Relaxed structures from a DFT study of interstitial H near the interface of HfO2/SiO2 on Si0.75Ge0.25(001) strained to Si

They can include metastable forms and reference structures, such as a clean host or a free molecule. Learned potentials proposed many of the starting structures, and made any amorphous part.

A periodic cell (Ge22H5Hf33O130Si100, charge -1), relaxed in r2SCAN:
290
Lattice="10.8885 0 0 0 10.8885 0 1.0626 -0.3853 38.1647" pbc="T T T"
O 2.821 2.764 0.065
O 8.288 8.132 0.11
Si 4.027 3.859 0.233
Si 9.453 9.267 0.209
Si 1.575 1.746 0.334
Si 1.973 7.054 0.304
Si 4.039 9.386 0.281
Si 7.183 6.979 0.405
Si 7.479 1.797 0.498
Si 9.116 3.567 0.491
Ge 2.802 0.053 1.547
Si 0.216 8.133 1.508
Si 8.486 0.044 1.644
Si 5.651 2.768 1.616
Si 3.044 5.502 1.646
Ge 5.56 8.176 1.625
Ge 8.278 5.387 1.736
Ge 10.932 2.752 1.766
Si 4.265 1.372 2.947
Ge 1.53 4.208 3.005
Si 9.778 6.787 2.971
Si 1.492 9.52 2.977
Ge 6.986 9.605 2.974
Si 6.889 4.09 3.139
Si 4.31 6.805 3.114
Si 9.74 1.291 3.178
Si 5.581 0.035 4.38
Ge 2.902 2.731 4.366
Si 8.318 2.71 4.432
Si 0.172 5.504 4.441
Si 2.884 8.197 4.375
Ge 8.366 8.153 4.355
Si 5.622 5.471 4.519
Si 0.227 10.841 4.476
Si 1.557 1.364 5.813
Si 6.945 1.363 5.755
Si 4.229 4.103 5.789
Si 9.703 4.094 5.789
Si 7.01 6.824 5.839
Si 1.533 6.855 5.761
Si 4.251 9.546 5.781
Si 9.701 9.52 5.774
Ge 8.319 0.001 7.144
Ge 5.581 2.711 7.146
Si 2.926 0.038 7.181
Si 11.065 2.73 7.17
Ge 2.875 5.481 7.162
Si 8.376 5.462 7.189
Ge 11.023 8.148 7.168
Si 5.626 8.194 7.178
Si 9.698 1.369 8.536
Ge 1.509 9.567 8.549
Si 4.266 1.366 8.593
Si 1.514 4.107 8.553
Ge 6.964 4.101 8.557
Si 4.279 6.816 8.55
Si 9.685 6.804 8.609
Si 6.977 9.538 8.578
Si 10.982 0.003 9.933
Si 2.922 2.793 9.902
Si 5.609 5.471 9.945
Ge 2.916 8.182 9.943
Si 5.642 0.015 9.953
Ge 8.322 2.679 9.977
Si 11.065 5.453 9.951
Si 8.314 8.174 9.964
Si 1.519 1.402 11.133
Si 9.668 4.125 11.285
Si 1.538 6.807 11.331
Si 6.883 6.875 11.306
Si 4.347 9.505 11.289
Si 6.966 1.31 11.435
Si 4.284 4.118 11.357
Si 9.636 9.542 11.389
Ge 2.936 0.091 12.473
Ge 11.051 2.695 12.55
Ge 8.284 5.509 12.657
Si 2.977 5.555 12.711
Si 11.076 8.189 12.685
Si 5.636 2.736 12.767
Ge 5.785 8.368 12.819
Si 8.298 -0.035 12.88
Ge 1.565 4.096 13.896
Si 1.635 9.604 13.879
Si 4.267 1.302 14.051
Si 9.776 1.362 14.057
Si 6.976 4.125 14.146
Si 9.69 6.872 14.058
Si 4.275 6.956 14.113
Ge 7.35 9.978 14.967
Si 2.64 2.494 15.222
Si 10.903 5.258 15.214
Si 0.538 0.192 15.302
Si 8.717 3.022 15.312
Si 3.266 8.747 15.331
Si 5.836 5.797 15.415
Si 5.018 10.426 15.451
Si 8.255 7.872 15.665
O 1.569 1.381 15.773
O 9.811 4.157 15.82
O 7.033 6.815 15.87
H 8.069 0.044 15.97
H 0.771 5.891 16.319
O 3.109 3.279 16.575
O 8.162 2.305 16.674
O 11.186 10.245 16.713
O 2.468 8.633 16.812
H 4.959 0.072 16.852
O 5.16 5.398 16.859
O 8.928 7.996 17.172
Si 1.285 9.359 17.665
Si 2.64 3.368 18.112
Si 7.889 2.743 18.192
O 6.505 3.58 18.183
O 1.11 3.945 18.243
O 10.102 5.886 18.227
Si 5.333 4.686 18.28
Si 9.834 7.471 18.395
O 11.245 8.258 18.417
O 9.273 3.446 18.716
O 2.74 1.904 18.77
O 3.847 4.238 18.791
Si 10.56 4.457 18.836
O 1.982 10.265 18.825
O 7.504 1.48 19.111
O 5.925 5.642 19.464
Si 2.094 0.748 19.67
O 9.041 7.71 19.831
O 0.595 1.279 20.049
O 6.702 10.059 20.143
Si 7.565 0.539 20.403
O 10.793 4.692 20.417
O 9.157 0.24 20.621
O 2.944 0.549 21.034
Si 6.392 5.197 20.951
Si 10.424 1.024 21.213
O 7.843 4.547 21.224
Si 9.213 7.974 21.415
Hf 6.02 8.784 21.456
O 5.299 4.153 21.589
O 6.39 6.651 21.696
O 7.093 1.205 21.795
O 3.26 5.747 21.828
O 10.362 8.953 21.797
Hf 9.727 4.449 21.981
O 10.045 2.4 22.07
O 4.17 8.218 22.067
O 7.862 8.55 22.23
O 2.863 3.129 22.319
Si 3.901 4.352 22.343
O 9.346 6.566 22.276
O 1.565 7.693 22.314
O 11.096 0.279 22.493
Si 3.026 7.173 22.536
O 5.423 10.253 22.73
Hf 3.151 1.022 22.932
O 11.296 4.797 23.314
Hf 0.715 9.229 23.298
Hf 7.586 6.613 23.502
O 2.61 9.945 23.456
Hf 6.593 0.836 23.679
O 4.911 1.933 23.733
O 1.609 1.808 23.903
O 3.853 4.579 24.006
O 6.475 4.982 23.988
Hf 10.45 1.532 24.109
O 8.865 4.845 24.125
O 8.421 1.965 24.169
O 3.353 7.186 24.213
O 5.889 7.59 24.227
Hf 1.858 3.819 24.333
Hf 4.459 9.174 24.28
O 11.473 7.817 24.826
Hf 10.435 6.022 24.889
O 10.646 10.593 24.892
O 8.735 7.439 24.955
O 6.232 10.134 25.047
Hf 5.044 5.9 25.15
O 3.727 0.323 25.229
Hf 7.512 3.587 25.178
O 11.008 3.055 25.42
O 1.385 5.467 25.628
O 6.587 1.655 25.7
Hf 4.547 2.178 25.871
O 2.726 3 26.063
O 5.594 3.992 26.102
Hf 2.164 7.303 26.171
O 3.722 8.758 26.188
O 6.706 6.254 26.491
O 3.764 6.005 26.672
O 8.612 9.754 26.683
O 9.797 5.981 26.768
Hf 6.83 -0.256 26.909
Hf 8.304 7.568 26.945
Hf 10.531 10.406 26.947
O 1.463 0.76 27.01
O 1.288 9.106 27.031
O 8.002 3.74 27.072
Hf 3.03 10.459 27.063
O 9.93 1.436 27.196
Hf 0.945 2.699 27.314
O 4.697 0.883 27.515
O 6.494 8.81 27.715
Hf 6.514 4.898 28.056
O 1.951 6.889 28.233
O 9.978 7.929 28.182
O 7.27 1.118 28.349
O 10.395 3.897 28.361
Hf 8.882 2.479 28.539
O 2.242 3.775 28.479
O 4.905 3.663 28.627
Hf 3.385 5.454 28.656
O 8.029 6.153 28.711
Hf 9.961 5.837 28.909
O 5.227 6.378 29.009
O 2.777 9.705 29.03
O 10.623 10.318 29.031
Hf 0.837 8.495 29.138
Hf 5.598 1.865 29.362
O 0.922 1.85 29.506
Hf 5.76 8.319 29.545
O 7.3 3.449 29.564
O 5.412 10.477 29.826
O 3.726 1.494 30.052
O 11.072 6.918 30.272
O 9.279 1.863 30.434
Hf 2.353 2.954 30.359
O 2.899 5.098 30.54
O 7.377 8.19 30.52
Hf 10.898 0.472 30.744
Hf 3.607 10.351 30.683
O 9.534 4.65 30.89
O 4.401 8.458 31.048
O 0.913 9.344 31.047
O 5.845 2.49 31.397
Hf 7.925 3.226 31.555
O 1.943 0.838 31.756
O 1.047 3.669 31.81
Si 10.568 4.486 32.112
Si 7.704 8.384 32.09
O 3.494 3.362 32.227
O 7.063 4.912 32.219
Hf 11.157 7.852 32.304
O 9.875 0.074 32.433
O 2.384 7.196 32.416
O 9.164 7.819 32.351
O 7.458 9.931 32.464
Hf 2.505 5.166 32.619
Si 4.825 2.584 32.672
O 7.797 1.683 32.778
O 11.226 5.795 32.779
O 6.491 7.571 32.903
O 3.203 9.82 32.859
O 4.255 1.097 33.033
Si 8.401 0.225 33.078
Si 2.74 0.458 33.148
O 4.713 5.925 33.089
Hf 4.043 7.933 33.121
O 9.739 3.569 33.204
Si 6.363 5.918 33.238
O 5.429 3.305 34.004
O 11.177 8.711 34.088
O 1.909 0.764 34.459
O 2.43 5.172 34.577
O 7.17 5.817 34.649
O 8.248 0.044 34.7
Si 9.96 3.416 34.872
O 3.403 7.582 34.971
O 11.489 2.868 35.196
O 8.765 2.487 35.399
O 9.62 4.897 35.405
O 9.24 7.451 35.383
O 3.469 2.525 35.466
Si 5.096 2.781 35.534
Si 10.737 8.123 35.521
Si 1.937 1.946 35.584
Si 8.471 6.043 35.613
Si 2.422 6.423 35.603
Si 7.785 1.219 35.712
O 6.173 1.544 35.653
O 11.801 6.954 35.861
O 5.428 3.773 36.782
O 10.797 9.192 36.769
O 1.837 1.257 37.041
O 2.819 5.848 37.07
O 7.853 5.965 37.107
O 8.105 0.757 37.212
H 5.748 9.573 37.234
H 10.666 3.605 37.328
O 3.984 7.905 37.964

A periodic cell (Ge22H5Hf33O130Si100, charge -1), relaxed in r2SCAN:
290
Lattice="10.8885 0 0 0 10.8885 0 1.0626 -0.3853 38.1647" pbc="T T T"
O 2.791 2.802 0.063
O 8.254 8.171 0.098
Si 4.005 3.89 0.218
Si 9.429 9.297 0.187
Si 4.004 9.414 0.239
Si 1.553 1.775 0.327
Si 1.948 7.08 0.294
Si 7.158 7.009 0.384
Si 7.459 1.827 0.481
Si 9.091 3.597 0.46
Ge 2.778 0.08 1.515
Si 0.189 8.163 1.479
Si 8.468 0.079 1.619
Si 5.628 2.8 1.588
Si 3.026 5.537 1.628
Ge 5.526 8.21 1.585
Ge 10.901 2.786 1.74
Ge 8.253 5.416 1.705
Si 4.235 1.406 2.904
Si 9.747 6.821 2.929
Si 1.459 9.555 2.94
Ge 6.949 9.648 2.922
Ge 1.495 4.249 2.964
Si 6.859 4.126 3.105
Si 4.283 6.848 3.085
Si 9.71 1.329 3.152
Si 5.547 0.072 4.33
Ge 2.865 2.768 4.309
Si 2.847 8.235 4.336
Ge 8.328 8.192 4.289
Si 0.196 -0.013 4.438
Si 8.282 2.747 4.396
Si 0.136 5.543 4.396
Si 5.593 5.509 4.48
Si 6.901 1.401 5.708
Si 4.186 4.138 5.73
Si 9.667 4.138 5.738
Si 1.492 6.891 5.713
Si 9.654 9.549 5.713
Si 4.215 9.591 5.726
Si 1.523 1.41 5.757
Si 6.979 6.878 5.777
Ge 8.274 0.028 7.078
Si 2.893 0.088 7.116
Ge 5.529 2.749 7.09
Si 11.029 2.773 7.108
Ge 2.827 5.507 7.102
Si 8.342 5.522 7.119
Si 5.587 8.238 7.111
Ge 10.974 8.182 7.108
Si 9.652 1.405 8.444
Si 4.207 1.418 8.545
Si 1.47 4.142 8.506
Ge 6.911 4.174 8.457
Si 4.231 6.86 8.461
Ge 1.456 9.624 8.453
Si 6.919 9.583 8.519
Si 9.65 6.838 8.56
Si 10.946 0.059 9.843
Ge 8.273 2.746 9.833
Ge 2.843 8.216 9.822
Si 5.595 0.079 9.895
Si 2.862 2.831 9.874
Si 5.531 5.503 9.857
Si 11.031 5.485 9.908
Si 8.274 8.226 9.888
Si 1.451 1.437 11.101
Si 9.628 4.107 11.189
Si 6.878 6.849 11.191
Si 4.203 9.593 11.167
Si 6.922 1.445 11.308
Si 4.226 4.173 11.314
Si 1.511 6.868 11.259
Si 9.612 9.604 11.277
Ge 2.824 0.109 12.47
Ge 10.956 2.693 12.532
Ge 8.246 5.464 12.542
Ge 5.483 8.197 12.566
Si 11.019 8.225 12.584
Si 8.236 0.073 12.675
Si 5.585 2.809 12.722
Si 2.912 5.602 12.674
Ge 1.446 4.182 13.841
Si 9.594 6.888 13.859
Si 1.503 9.622 13.883
Si 4.167 1.394 13.976
Ge 6.789 9.609 14.007
Si 9.66 1.335 14.052
Si 6.934 4.191 14.121
Si 4.194 6.956 14.186
Si 2.547 2.586 15.134
Si 10.763 5.342 15.143
Si 8.198 8.17 15.21
Si 0.429 0.217 15.341
Si 8.645 3.028 15.283
Si 3.161 8.813 15.318
Si 4.945 10.479 15.271
Si 5.943 5.939 15.443
O 1.44 1.495 15.606
O 9.725 4.189 15.75
O 7.107 7.026 15.808
O 9.132 9.038 16.104
H 0.617 5.988 16.247
O 3.098 3.301 16.495
O 8.179 2.245 16.647
H 5.326 -0.013 16.658
O 2.412 8.665 16.809
O 5.34 5.462 16.896
O 11.304 10.477 16.852
Si 1.253 9.398 17.712
H 8.661 7.664 17.778
Si 2.721 3.317 18.061
Si 7.976 2.683 18.184
O 6.608 3.549 18.193
O 1.207 3.89 18.28
Si 5.447 4.665 18.283
O 10.278 5.847 18.32
O 11.151 8.315 18.394
Si 9.831 7.39 18.57
O 2.828 1.818 18.651
O 9.368 3.393 18.67
O 3.954 4.168 18.719
Si 10.659 4.387 18.877
O 2.013 10.19 18.926
O 7.613 1.433 19.132
O 5.995 5.588 19.51
Si 2.189 0.734 19.652
O 0.721 1.338 20.066
O 9.244 7.552 20.109
O 6.877 9.988 20.197
Si 7.705 0.493 20.431
O 10.845 4.565 20.474
O 9.306 0.237 20.656
O 3.083 0.584 20.994
Si 6.443 5.149 21.004
Si 10.573 1.026 21.24
O 7.905 4.524 21.293
Hf 6.105 8.724 21.481
O 5.331 4.116 21.622
Si 9.299 7.922 21.65
O 7.202 1.161 21.815
O 6.437 6.593 21.759
O 3.289 5.73 21.857
Hf 9.786 4.407 22.045
O 10.126 2.361 22.134
O 4.242 8.181 22.087
O 10.317 9.022 22.063
O 2.878 3.119 22.321
O 1.618 7.72 22.32
Si 3.925 4.33 22.363
O 7.888 8.452 22.367
O 11.331 0.304 22.489
O 9.474 6.524 22.511
Si 3.071 7.166 22.556
O 5.545 10.18 22.751
Hf 3.168 1.028 22.904
O 11.341 4.76 23.368
Hf 0.824 9.244 23.384
O 2.736 9.944 23.462
Hf 7.602 6.55 23.592
Hf 6.651 0.798 23.686
O 4.937 1.861 23.727
O 1.691 1.811 23.987
O 3.889 4.537 24.031
O 6.496 4.912 24.039
Hf 10.525 1.524 24.14
O 8.482 1.915 24.216
O 8.897 4.784 24.214
O 3.383 7.162 24.235
O 5.917 7.531 24.299
Hf 4.527 9.149 24.316
Hf 1.904 3.812 24.399
Hf 10.461 6.019 24.905
O 11.528 7.808 24.869
O 10.721 10.584 24.914
O 8.756 7.413 25.021
O 6.281 10.104 25.076
Hf 7.55 3.535 25.228
Hf 5.067 5.848 25.197
O 3.774 0.284 25.303
O 11.046 3.023 25.467
O 6.612 1.62 25.713
O 1.407 5.452 25.669
Hf 4.569 2.135 25.883
O 2.77 2.992 26.127
O 5.623 3.949 26.162
Hf 2.201 7.28 26.213
O 3.759 8.727 26.222
O 6.735 6.219 26.528
O 3.787 5.969 26.71
O 8.656 9.734 26.71
O 9.84 5.966 26.802
Hf 6.882 10.614 26.932
Hf 8.334 7.543 26.992
Hf 10.572 10.387 26.978
O 1.504 0.735 27.053
O 8.032 3.711 27.119
O 1.325 9.085 27.069
Hf 3.072 10.433 27.106
O 9.962 1.41 27.231
Hf 0.98 2.673 27.357
O 4.728 0.888 27.561
O 6.526 8.797 27.742
Hf 6.542 4.873 28.094
O 10.008 7.911 28.221
O 1.987 6.872 28.273
O 7.3 1.096 28.378
O 10.426 3.87 28.393
O 2.26 3.763 28.525
Hf 8.916 2.453 28.573
O 4.922 3.668 28.693
Hf 3.421 5.43 28.699
O 8.062 6.126 28.744
Hf 9.996 5.811 28.93
O 5.256 6.37 29.04
O 2.808 9.677 29.074
O 10.652 10.299 29.057
Hf 0.867 8.472 29.169
Hf 5.619 1.848 29.381
O 0.942 1.827 29.535
O 7.322 3.417 29.592
Hf 5.778 8.309 29.565
O 5.438 10.464 29.857
O 3.747 1.477 30.083
O 11.102 6.891 30.302
Hf 2.371 2.932 30.39
O 9.302 1.843 30.471
O 7.399 8.174 30.532
O 2.918 5.083 30.578
Hf 3.637 10.34 30.716
Hf 10.916 0.449 30.773
O 9.546 4.634 30.903
O 4.425 8.444 31.078
O 0.921 9.324 31.076
O 5.857 2.472 31.42
Hf 7.938 3.206 31.577
O 1.958 0.82 31.779
O 1.054 3.65 31.833
Si 10.577 4.469 32.125
Si 7.715 8.362 32.104
O 7.066 4.898 32.219
O 3.496 3.339 32.257
Hf 11.164 7.828 32.315
O 2.39 7.179 32.436
O 9.171 7.791 32.372
O 9.885 0.054 32.461
O 7.468 9.908 32.482
Hf 2.509 5.149 32.639
Si 4.834 2.566 32.686
O 7.801 1.661 32.8
O 11.231 5.773 32.804
O 6.495 7.552 32.91
O 3.216 9.803 32.887
Si 8.408 0.204 33.094
O 4.268 1.079 33.059
O 4.715 5.906 33.104
Hf 4.052 7.915 33.135
Si 2.752 0.441 33.17
O 9.731 3.557 33.211
Si 6.364 5.899 33.238
O 5.438 3.301 34.011
O 11.187 8.71 34.09
O 1.909 0.752 34.472
O 2.425 5.16 34.599
O 7.173 5.799 34.648
O 8.241 0.029 34.716
Si 9.951 3.409 34.876
O 3.405 7.571 34.987
O 11.482 2.863 35.191
O 8.755 2.482 35.407
O 9.618 4.892 35.409
O 9.241 7.448 35.377
O 3.463 2.525 35.467
Si 5.089 2.783 35.534
Si 10.735 8.126 35.516
Si 1.93 1.948 35.579
Si 8.471 6.04 35.605
Si 2.415 6.419 35.61
Si 7.772 1.214 35.711
O 6.16 1.543 35.665
O 11.797 6.961 35.875
O 5.415 3.79 36.772
O 10.782 9.21 36.752
O 1.818 1.268 37.039
O 2.804 5.844 37.08
O 7.84 5.978 37.096
O 8.087 0.755 37.214
H 5.707 9.599 37.187
H 10.654 3.637 37.304
O 3.943 7.935 37.938

A periodic cell (Ge22H5Hf33O130Si100, charge -1), relaxed in r2SCAN:
290
Lattice="10.8885 0 0 0 10.8885 0 1.0626 -0.3853 38.1647" pbc="T T T"
O 2.848 2.763 0.072
O 8.319 8.13 0.123
Si 4.051 3.862 0.237
Si 9.48 9.27 0.218
Si 1.599 1.748 0.339
Si 2.003 7.06 0.31
Si 4.077 9.387 0.303
Si 7.21 6.98 0.418
Si 7.504 1.801 0.506
Si 9.144 3.567 0.506
Si 0.248 8.137 1.516
Ge 2.83 0.056 1.558
Si 5.678 2.774 1.624
Si 8.516 0.048 1.651
Si 3.072 5.505 1.652
Ge 5.596 8.178 1.65
Ge 0.074 2.752 1.779
Ge 8.306 5.389 1.75
Si 4.299 1.373 2.957
Ge 1.564 4.207 3.018
Si 9.814 6.787 2.98
Si 1.524 9.519 2.988
Ge 7.027 9.611 2.994
Si 4.341 6.801 3.128
Si 9.773 1.288 3.189
Si 6.918 4.089 3.153
Si 5.617 0.04 4.391
Ge 2.938 2.729 4.38
Si 8.352 2.709 4.44
Si 2.919 8.197 4.385
Ge 8.411 8.154 4.371
Si 0.207 5.506 4.452
Si 5.654 5.47 4.531
Si 0.263 10.839 4.484
Si 1.591 1.357 5.825
Si 6.981 1.365 5.771
Si 4.266 4.101 5.806
Si 9.74 4.092 5.796
Si 7.047 6.822 5.846
Si 1.575 6.85 5.773
Si 4.292 9.546 5.788
Si 9.752 9.516 5.796
Ge 8.363 -0.001 7.149
Si 2.973 0.036 7.183
Si 0.213 2.727 7.17
Ge 5.619 2.713 7.161
Ge 2.913 5.477 7.176
Si 8.418 5.467 7.184
Ge 11.078 8.143 7.186
Si 5.662 8.19 7.179
Si 9.744 1.363 8.538
Si 4.3 1.365 8.602
Si 1.548 4.098 8.561
Ge 7.005 4.118 8.558
Si 4.326 6.812 8.56
Si 9.735 6.79 8.611
Si 7.013 9.534 8.574
Ge 1.581 9.557 8.565
Si 5.693 0.023 9.937
Si 11.041 -0.001 9.91
Si 2.961 2.792 9.906
Si 8.375 8.179 9.94
Ge 8.363 2.689 9.957
Si 11.105 5.441 9.953
Si 5.636 5.464 9.953
Ge 2.978 8.157 9.973
Si 1.56 1.387 11.131
Si 9.704 4.115 11.284
Si 1.581 6.776 11.346
Si 7.002 6.821 11.284
Si 4.394 9.546 11.3
Si 6.997 1.337 11.407
Si 4.323 4.105 11.373
Si 9.706 9.543 11.35
Ge 2.978 0.107 12.489
Ge 11.069 2.659 12.516
Si 2.998 5.51 12.724
Ge 8.338 5.461 12.672
Ge 5.694 8.174 12.733
Si 11.096 8.16 12.656
Si 8.341 -0.041 12.769
Si 5.666 2.733 12.77
Si 1.68 9.551 13.837
Ge 1.569 4.035 13.896
Si 9.736 1.343 14.021
Si 4.286 1.326 14.075
Si 9.755 6.819 14.054
Si 6.996 4.115 14.165
Si 4.268 6.908 14.189
Ge 7.05 9.512 14.326
Si 0.556 0.205 15.106
Si 2.629 2.45 15.236
Si 10.921 5.191 15.21
Si 8.712 2.983 15.306
Si 3.308 8.771 15.3
Si 5.883 5.779 15.446
Si 5.068 10.411 15.361
Si 8.28 7.828 15.57
O 1.57 1.287 15.788
O 9.832 4.088 15.827
O 7.108 6.762 15.962
H 0.8 5.821 16.311
O 8.165 2.195 16.645
O 3.05 3.249 16.592
H 10.222 9.73 16.735
O 11.1 10.174 16.689
H 5.326 -0.062 16.773
O 2.481 8.645 16.792
O 5.138 5.402 16.857
O 9.026 8.182 17.06
Si 1.354 9.306 17.712
Si 7.84 2.705 18.142
Si 2.58 3.393 18.124
O 6.44 3.517 18.074
O 10.016 5.918 18.136
O 1.049 3.977 18.227
Si 5.307 4.654 18.263
Si 9.794 7.499 18.349
O 11.24 8.256 18.406
O 9.198 3.474 18.646
O 2.679 1.943 18.812
O 3.804 4.259 18.775
Si 10.479 4.487 18.788
O 1.972 10.315 18.784
O 7.465 1.471 19.096
O 5.949 5.572 19.44
Si 2.059 0.775 19.708
O 8.999 7.755 19.762
O 11.425 1.236 20.045
O 6.643 10.06 20.128
Si 7.512 0.534 20.398
O 10.7 4.745 20.36
O 9.106 0.23 20.598
Si 6.379 5.18 20.954
O 2.901 0.537 21.053
Si 10.361 1.013 21.219
O 7.82 4.52 21.235
Si 9.19 7.989 21.369
Hf 5.983 8.791 21.469
O 5.273 4.15 21.584
O 6.378 6.652 21.66
O 10.377 8.935 21.715
O 7.057 1.207 21.786
O 3.236 5.738 21.827
O 10.018 2.409 22.044
Hf 9.709 4.455 21.98
O 4.129 8.213 22.006
O 9.309 6.574 22.212
O 7.854 8.57 22.194
O 2.849 3.121 22.323
O 1.537 7.678 22.309
Si 3.882 4.348 22.352
O 11.004 0.262 22.504
Si 3.004 7.171 22.524
O 5.385 10.262 22.728
Hf 3.147 1.021 22.973
O 11.282 4.8 23.296
Hf 0.681 9.219 23.281
O 2.568 9.935 23.446
Hf 7.574 6.629 23.481
Hf 6.583 0.839 23.686
O 4.916 1.955 23.727
O 1.569 1.799 23.886
O 3.835 4.583 24.01
O 6.458 5.005 23.973
Hf 10.42 1.526 24.125
O 8.399 1.976 24.15
O 8.849 4.86 24.096
O 3.343 7.2 24.197
O 5.872 7.613 24.181
Hf 1.836 3.812 24.332
Hf 4.427 9.191 24.29
O 11.449 7.817 24.815
Hf 10.42 6.019 24.89
O 8.721 7.446 24.934
O 10.629 10.589 24.898
Hf 5.03 5.921 25.139
O 6.199 10.142 25.052
O 3.698 0.334 25.192
Hf 7.484 3.597 25.163
O 10.984 3.068 25.415
O 1.372 5.473 25.617
O 6.573 1.669 25.695
Hf 4.521 2.196 25.853
O 2.692 3.008 26.067
O 5.575 4.013 26.09
Hf 2.143 7.31 26.171
O 3.705 8.762 26.188
O 6.687 6.275 26.472
O 3.748 6.02 26.663
O 8.583 9.769 26.675
O 9.783 5.993 26.762
Hf 6.782 -0.247 26.919
Hf 8.286 7.591 26.934
O 1.441 0.769 27.011
O 1.268 9.113 27.024
Hf 10.502 10.409 26.952
O 7.986 3.755 27.053
Hf 3.012 10.472 27.055
O 9.912 1.446 27.187
Hf 0.928 2.708 27.317
O 4.699 0.881 27.496
O 6.495 8.801 27.716
Hf 6.498 4.914 28.041
O 1.93 6.896 28.227
O 9.963 7.949 28.168
O 7.259 1.131 28.346
O 10.376 3.912 28.356
Hf 8.863 2.492 28.528
O 2.225 3.79 28.48
O 4.885 3.69 28.627
Hf 3.374 5.464 28.653
O 8.013 6.172 28.697
Hf 9.944 5.853 28.903
O 5.216 6.39 29.001
O 2.755 9.718 29.022
O 10.607 10.33 29.035
Hf 0.824 8.508 29.135
Hf 5.584 1.883 29.342
O 0.913 1.865 29.505
Hf 5.76 8.324 29.545
O 7.287 3.471 29.551
O 5.401 10.479 29.807
O 3.717 1.503 30.038
O 11.052 6.936 30.268
O 9.266 1.878 30.424
Hf 2.348 2.966 30.357
O 2.892 5.113 30.539
O 7.374 8.198 30.528
Hf 10.889 0.488 30.742
Hf 3.599 10.358 30.671
O 9.527 4.661 30.892
O 4.394 8.467 31.043
O 0.907 9.357 31.045
O 5.84 2.505 31.386
Hf 7.916 3.24 31.545
O 1.94 0.853 31.753
O 1.044 3.682 31.809
Si 10.564 4.497 32.112
Si 7.701 8.4 32.097
O 3.494 3.376 32.224
O 7.064 4.926 32.226
Hf 11.155 7.866 32.305
O 9.87 0.094 32.433
O 2.382 7.208 32.417
O 9.162 7.84 32.362
O 7.453 9.949 32.466
Hf 2.502 5.178 32.618
Si 4.826 2.598 32.667
O 7.792 1.702 32.778
O 11.224 5.808 32.775
O 6.49 7.587 32.913
O 3.202 9.833 32.852
O 4.255 1.111 33.027
Si 8.396 0.245 33.079
Si 2.741 0.472 33.142
O 4.715 5.939 33.093
Hf 4.043 7.946 33.119
O 9.745 3.58 33.211
Si 6.365 5.933 33.246
O 5.432 3.313 34.002
O 11.183 8.718 34.093
O 1.918 0.778 34.459
O 2.433 5.186 34.577
O 8.252 0.061 34.7
O 7.177 5.832 34.658
Si 9.969 3.427 34.877
O 3.406 7.598 34.972
O 11.498 2.878 35.205
O 8.775 2.499 35.408
O 9.629 4.908 35.413
O 9.248 7.462 35.394
O 3.478 2.538 35.472
Si 5.106 2.792 35.535
Si 10.747 8.131 35.528
Si 1.948 1.955 35.589
Si 8.479 6.053 35.622
Si 2.431 6.435 35.606
Si 7.795 1.231 35.72
O 6.183 1.556 35.659
O 11.809 6.962 35.87
O 5.442 3.783 36.786
O 10.813 9.2 36.777
O 1.856 1.264 37.047
O 2.839 5.864 37.072
O 7.868 5.974 37.121
O 8.12 0.768 37.219
H 10.695 3.611 37.345
H 5.792 9.573 37.258
O 4.027 7.904 37.978
